| Crystal | System | Theory | Remark | Energy of reaction for ligand uptake [eV] |
|---|---|---|---|---|
| CdF2(111) | reaction Cd(Me2amd)* + F* + H(Me2amd)(g) → Cd(Me2amd)2* + HF(g) (Me2amd = N,N'-dimethylacetamidinate) at a top Cd atom (originally bonded to 7 F), 1.50 nm² cell | r²SCAN+rVV10 | not checked against measurements; a state may be metastable | 0.14 |
| bare monoclinic ZrO2(-111) | reaction Zr(tfac)2* + Htfac(g) → Zr(tfac)3* + H* (on O) (tfac = trifluoroacetylacetonate) at a top Zr atom (originally bonded to 6 O), 1.33 nm² cell | r²SCAN+rVV10 | not checked against measurements; a state may be metastable; crowded by its periodic images; the last uptake includes an O atom's return to its site | -0.42 |
| ScF₃(100) at its fivefold site | reaction Sc(N2H4)* + N2H4(g) → Sc(N2H4)2* at a top Sc atom (originally bonded to 5 F), 1.62 nm² cell | ωB97M-V//r²SCAN+rVV10 | not checked against measurements; a state may be metastable; includes a rearrangement of the surface | -1.16 |
| ZrF₄ in amorphous form | reaction Zr* + F* + CH3OH(g) → Zr(OCH3)* + HF(g) at a top Zr atom (originally bonded to 6 F), 1.39 nm² cell | r²SCAN+rVV10 | not checked against measurements; one site of one small amorphous model | 0.03 |
| fluorinated rutile SnO₂(110) (9.3 F/nm²) | reaction Sn(tfac)* + F* + Htfac(g) → Sn(tfac)2* + HF(g) (tfac = trifluoroacetylacetonate) at a top Sn atom (originally bonded to 5 O and 1 F), 1.29 nm² cell | r²SCAN+rVV10 | not checked against measurements; a state may be metastable; sensitive to the slab's thickness | 1.94 |
| GaF₃(01-12) at its fivefold site | reaction Ga(Me2amd)2* + F* + H(Me2amd)(g) → Ga(Me2amd)3* + HF(g) (Me2amd = N,N'-dimethylacetamidinate) at a top Ga atom (originally bonded to 5 F), 2.01 nm² cell | rev-vdW-DF2//r²SCAN+rVV10 | not checked against measurements; a state may be metastable | 0.86 |
| F-covered bixbyite Y₂O₃(111) with 3.1 F atoms per nm² | reaction Y* + CO(g) → Y(CO)* at a top Y atom (originally bonded to 3 O and 3 F), 1.94 nm² cell | r²SCAN+rVV10 | not checked against measurements; a state may be metastable | -0.21 |
| ZnF₂(101) surface | reaction Zn(CH3)* + F* + Al(CH3)3(g) → Zn(CH3)2* + AlF(CH3)2(g) at a top Zn atom (originally bonded to 5 F), 1.32 nm² cell | r²SCAN+rVV10 | not checked against measurements; a state may be metastable | 0.05 |
| β-ZrF₄(100) decorated with a single ZrF₄ unit | reaction Zr(OCH3)* + F* + Si(CH3)3(OCH3)(g) → Zr(OCH3)2* + SiF(CH3)3(g) at the added Zr atom (originally bonded to 6 F), 1.54 nm² cell | ωB97M-V//r²SCAN+rVV10 | not checked against measurements; a state may be metastable | -0.41 |
| GaN(0001), with three F for every four top Ga atoms | reaction Ga* + F* + CH3OH(g) → Ga(OCH3)* + HF(g) at a top Ga atom (originally bonded to 3 N and 3 F), 1.40 nm² cell | rev-vdW-DF2//r²SCAN+rVV10 | not checked against measurements; the polar slab has an unscreened field | -0.34 |
| α-AlF3(01-12) at its sixfold site | reaction Al(NH2)* + F* + NH3(g) → Al(NH2)2* + HF(g) at a top Al atom (originally bonded to 6 F), 1.92 nm² cell | ωB97M-V//r²SCAN+rVV10 | not checked against measurements | 0.52 |
| SnF4(001) | reaction Sn* + THF(g) → Sn(THF)* at a top Sn atom (originally bonded to 6 F), 1.65 nm² cell | HSE06-D3(BJ)//r²SCAN+rVV10 | not checked against measurements | -1.17 |
| CuCl(110) surface | reaction Cu* + Cl* + CH4(g) → Cu(CH3)* + HCl(g) at a top Cu atom (originally bonded to 3 Cl), 1.60 nm² cell | r²SCAN+rVV10 | not checked against measurements; the whole slab distorted, so it may not be the real surface | 1.80 |
| fluorinated MgO(111), with 13.1 F per nm² | reaction Mg* + F* + Al(CH3)3(g) → Mg(CH3)* + AlF(CH3)2(g) at a top Mg atom (originally bonded to 3 O and 3 F), 1.22 nm² cell | HSE06-D3(BJ)//r²SCAN+rVV10 | not checked against measurements | 0.91 |
| YF3(010) | reaction Y(OCH3)* + F* + CH3OH(g) → Y(OCH3)2* + HF(g) at a top Y atom (originally bonded to 8 F), 1.66 nm² cell | r²SCAN+rVV10 | not checked against measurements | 0.52 |
| NiF₂(110) surface | reaction NiBr* + F* + HBr(g) → NiBr2* + HF(g) at a top Ni atom (originally bonded to 5 F), 1.20 nm² cell | ωB97M-V//r²SCAN+rVV10 | not checked against measurements; a state may be metastable | -0.50 |
| F-covered bixbyite In₂O₃(111) with 3.4 F atoms per nm² | reaction In* + en(g) → In(en)* (en = ethylenediamine) at a top In atom (originally bonded to 3 O and 3 F), 1.78 nm² cell | ωB97M-V//r²SCAN+rVV10 | not checked against measurements | -1.65 |
| chlorinated monoclinic HfO2(-111), with 9.2 Cl per nm² | reaction Hf(OH)* + Cl* + H2O(g) → Hf(OH)2* + HCl(g) at a top Hf atom (originally bonded to 4 O and 3 Cl), 1.31 nm² cell | ωB97M-V//r²SCAN+rVV10 | not checked against measurements; a state may be metastable; includes the strain of a crowded layer; may include a rearrangement of the surface | -0.17 |
| MgF2(110) | reaction Mg* + F* + NH3(g) → Mg(NH2)* + HF(g) at a top Mg atom (originally bonded to 5 F), 1.58 nm² cell | rev-vdW-DF2//r²SCAN+rVV10 | not checked against measurements; a state may be metastable | 1.74 |
| LaCl₃(10-10) surface | reaction La(dmae)2* + Cl* + Hdmae(g) → La(dmae)3* + HCl(g) (dmae = 2-dimethylaminoethoxide) at a top La atom (originally bonded to 8 Cl), 1.96 nm² cell | r²SCAN+rVV10 | not checked against measurements | 0.47 |
| HfF₄(100) surface | reaction Hf* + DME(g) → Hf(DME)* (DME = 1,2-dimethoxyethane) at a top Hf atom (originally bonded to 6 F), 1.52 nm² cell | ωB97M-V//r²SCAN+rVV10 | not checked against measurements | -2.21 |